{"compound": "non-crystalline HfO2 with 6.7 surface OH groups per square nanometer", "system": "reaction HfCl4 → HfCl3* + Cl* at a full inhibitor layer of 1,2-ethanedithiol (bound by ethanedithiol + OH* → C2H5S2* + H2O; 3.3 per nm²), less one molecule per cell,, 1.19 nm² of surface per supercell", "method": "r2SCAN+rVV10", "remark": "one patch of a glass that a learned potential made; the inhibitors move aside, over an unknown barrier", "TS bond length of the reacting Hf–O pair [angstrom]": 2.04, "shorter forming-or-breaking Cl-Hf distance at the TS [angstrom]": 2.81, "longer reacting Cl-Hf distance at the transition state [angstrom]": 2.95}
{"compound": "bare cubic TaN(100), distorted", "system": "reaction [C2H5O]* + HfCl4 → Cl* + [C2H5O]HfCl3 at a full inhibitor layer of ethanol (bound by EtOH → C2H5O* + ½ H2; 7.8 per nm²), less one molecule per cell,, 1.54 nm² cell", "method": "r2SCAN+rVV10", "remark": "an unconfirmed saddle; the ideal slab's distortion is peculiar to this cell", "TS bond length of the reacting Hf–O pair [angstrom]": 3.04, "TS bond length of the reacting Cl–Ta pair [angstrom]": 3.58, "TS bond length of the reacting Hf–Cl pair [angstrom]": 2.31, "TS bond length of the reacting O–Ta pair [angstrom]": 2.20}
{"compound": "bare Cu(111) surface", "system": "reaction [C5H7O2]* + HfCp(OMe)3 → OMe* + [C5H7O2]Hf(C5H5)(OMe)2* (HfCp(OMe)3 = (cyclopentadienyl)trimethoxohafnium) at a full inhibitor layer of acetylacetone (enol) (bound by Hacac → C5H7O2* + ½ H2; 2.7 per nm²), 1.48 nm² of surface per supercell", "method": "r2SCAN+rVV10", "remark": "an unconfirmed saddle", "shorter forming-or-breaking Hf-O distance at the TS [angstrom]": 2.11, "longer reacting Hf-O distance at the transition state [angstrom]": 3.14, "TS bond length of the reacting O–Cu pair [angstrom]": 1.94}